We ran DFT (PBE) on the neutral P vacancy (V_{P}) in PbAu2P2 in #63 (30-atom simulation cell, with respect to the elemental phases) and found that its formation energy is 1.85 eV.

When MoTaO4(001) in #14 (t_film = 5.0 Å) is calculated with r2SCAN meta-GGA, the density of states within about 0.2 eV of the Fermi energy is 0.506 states/eV per atom.

When CrNaSe2(11-20) in #166 (t_film = 5.7 Å) is calculated with DFT-LDA, the computed energy gap is 0.00 eV.

When a neutral S vacancy (site 2 of 4) in Hf3ZrS8 in P-3m1 (36-atom cell, from the pure elements) is calculated with SevenNet-0+D3(BJ) (machine-learned potential), the formation energy is 3.30 eV.

When ordered Hf0.5Ti0.5Si in #8 is calculated with DFT (PBEsol), the unit-cell parameter a is 13.33 Å, the b-axis lattice constant is 7.377 Å, the cell parameter along the c axis is 5.099 Å and the β (conventional cell) is 90.56 degrees.

We ran PET-OMat-S (machine-learned potential) on NiMnO2 in #123 (remark: not the ground state) and found that its V/N is 10.5 A^3/atom.

When wurtzite aluminium phosphide(11-20) in #186 (t_film = 3.9 Å) is calculated with AM05, the valence band maximum below the vacuum level is 5.80 eV.

When SrAs2O6(11-20) in #162 (t_film = 4.9 Å) is calculated with DFT (PBEsol), the E_surf is 0.73 J/m2.

When HfSn2GeN4 in #8 is calculated with DFT (PBE), the unit-cell parameter a is 9.539 Å, the b-axis lattice constant is 5.902 Å and the cell parameter along the c axis is 5.344 Å.

We ran MS2 on the (110) surface of SnS2 in I-42d (7.8 Å film) and found that its valence band maximum below the vacuum level is 6.74 eV. In experiments on SnS2 (P-3m1), the ionisation energy is 6.44 eV (single crystal, 300 K, slight surface contamination, possible band bending, XPS).

When GaInNAs(11-20) in #156 (t_film = 5.6 Å) is calculated with DFT (PBEsol), the E_surf is 0.70 J/m2.

We ran DFT (PBEsol) on MoNbN2(11-20) in #187 (t_film = 7.3 Å) and found that its mean nearest-neighbour (NN) spacing is 2.077 Å, its slab thickness between the outermost nuclei is 5.833 Å and its shortest interatomic distance d_min is 2.013 Å.

When ordered TaW0.5Mo0.5 in #12 is calculated with DFT (PBE), the density of states within about 0.4 eV of the Fermi energy is 0.699 states/eV per atom.

We ran PW91 on Bi2Mg2Ca(0001) in #164 (t_film = 15.2 Å) and found that its CBM depth below vacuum is 2.92 eV.

When the (101) surface of bct C in I4/mmm (6.5 Å film, hydrogen-capped) is calculated with r2SCAN+D4, the CBM depth below vacuum is 0.56 eV.

When RuBiO3 in #161 is calculated with DFT (PBE), the unit-cell parameter a is 5.786 Å, the cell parameter along the c axis is 12.75 Å, the crystallographic density D_x is 9.653 g/cm^3, the mean nearest-neighbour (NN) spacing is 2.126 Å and the average distance between Ru and its 6 nearest neighbours is 2.070 Å.

We ran optB88-vdW on a sheet of In3Se2S in Cm (1 layer) and found that its valence band maximum below the vacuum level is 6.35 eV.

When a slab cut parallel to the (001) plane of strontium sulphide (around 12 angstroms thick, outermost strontium swapped out for barium) is calculated with DFT (PBE), the mean nearest-neighbour (NN) spacing is 3.028 Å, the out-of-plane distance between the outermost atoms is 9.288 Å and the shortest interatomic distance between a substituted site and the remainder of the film is 3.031 Å.

We ran optB88-vdW on a Ni atom occupying a Co lattice site (Ni_{Co}) in PtCoSi4 in #166 (1 out of 4) and found that its density of states within about 0.4 eV of the Fermi energy is 0.205 states/eV per atom.

We ran DFT-LDA on the neutral O vacancy (V_{O}) (next to 3 Al and 1 Cu) in Al4GaCuO8 in #216 (28-atom simulation cell, with respect to the elemental phases) and found that its formation energy is 5.51 eV.

When a sheet of Hf2SnS6 in C2/m (1 layer) is calculated with r2SCAN meta-GGA, the valence band maximum below the vacuum level is 6.91 eV.

We ran MACE-MPA-0 (machine-learned potential) on ordered Hf0.25Ti0.75(110) in #123 (t_film = 4.2 Å) and found that its E_surf is 1.36 J/m2.

We ran optB86b-vdW on a Si atom occupying an Al lattice site (Si_{Al}) (site 1 of 2) in Al2InScO6 in #146 (Si doping level: 12.5%) (remark: doubtful) and found that its net spin magnetisation per cell is 0.407 Bohr magnetons and its largest on-site spin moment is 0.104 Bohr magnetons.

When GaInPAs(11-20) in #156 (t_film = 8.1 Å) is calculated with PW91 (remark: doubtful: it includes the strain energy of another functional's geometry), the E_surf is 0.52 J/m2.